Compound  Symmetry  System  Method  Remark  Volume [Å³/atom]
orthorhombic CdPd2Pt2  Immm  -  hybrid DFT (HSE06)  -  15.8
tetragonal HgCuAuSiS4  I-4  -  DFT (PBEsol)  -  20.0
tetragonal Ni3PdSi2  P4mm  -  DFT (PBEsol)  -  11.8
cubic PdRuSi2  Fm-3m  -  MACE-MPA-0 (machine-learned potential)  -  13.3
GaAl3N3As  Pm  +1.6% uniaxial strain along [100]  AM05  -  13.3
Pb2SnSSe2  P-3m1  +2% biaxial strain in the (10-10) plane  vdW-DF2  -  32.2
cubic AlCe3N  Pm-3m  -  DFT (r2SCAN)  doubtful  23.8
orthorhombic YCN2F  Cmcm  -  DFT (PBEsol)  -  11.5
tetragonal Ge13C  I-4m2  (001)-plane biaxial strain: +2%  GFN1-xTB (tight binding)  -  22.9
rhombohedral LuAlO3 (LuAP)  R32  -  DFT (PBEsol)  -  10.9
orthorhombic InZnPdZr  Imm2  -  DFT (r2SCAN)  -  17.8
monoclinic ordered Hf0.5Ti0.5SeTe  Pm  (100)-plane biaxial strain: +0.5%  r2SCAN+D3(BJ)  -  26.5